First-principles data

Calculations on the (010) surface of W5Mo [Cmmm] (4.5 Å film) with rSCAN yield a density of states N(E) averaged over approximately E_F ± 0.2 eV of 0.957 states/eV per atom.

Calculations on L12 Au3Li with r²SCAN+D3(BJ) (remark: doubtful) yield a density of states N(E) averaged over approximately E_F ± 0.2 eV of 0.243 states/eV per atom.

With GGA-PBE, we obtain for MnP-type NiSi [Pnma] a density of states N(E) averaged over approximately E_F ± 0.2 eV of 0.259 states/eV per atom.

With GGA-PBEsol, we obtain for the (111) surface of L12 Ni3Fe [Pm-3m] (6.0 Å film) a density of states N(E) averaged over approximately E_F ± 0.2 eV of 0.915 states/eV per atom, a spin polarization ratio near the Fermi energy of -64.45 % and a largest on-site spin moment of 2.971 μB.